Calculated properties

Within DFT (r2SCAN), CuAuO2 in C2/m is found to have an E$_f$ of -0.5 eV per atom.
Experimentally, Li2Si2O5 (Ccc2) has a formation enthalpy of -602.5 kcal/mol (298 K, crystalline, from the elements). Li$_2$Si$_2$O$_5$ in Ccc2 was studied in r²SCAN+rVV10, where its E$_f$ equals -2.9 eV per atom.
NaMgAlH$_6$ in R3 was studied in DFT (r2SCAN), where its E$_f$ equals -0.2 eV per atom.
CdP$_2$H$_6$I$_2$ in Imma was studied in r²SCAN+rVV10, where its E$_f$ equals -0.2 eV per atom.
Within DFT (r2SCAN), Au is found to have an E$_f$ of 0.0 eV per atom.
Within DFT (r2SCAN), CaAsO$_2$I in Cmcm is found to have an E$_f$ of -1.9 eV per atom.
KLiSb$_2$O$_6$ in R3 was studied in HSE06+D3, where its E$_f$ equals -1.6 eV per atom.
Within HSE06+D3, ScOBr in Pmmn is found to have an E$_f$ of -3.0 eV per atom.